Simulation summary

crystal  space group  functional  result
monoclinic Pd<sub>2</sub>ZnSi (010) surface  P2<sub>1</sub>  DFT-r2SCAN  E<sub>surf</sub> 1.23 J/m^2
Ba3Sc2H6O3  R-3c  DFT-r2SCAN  net magnetization 0.00 μB per atom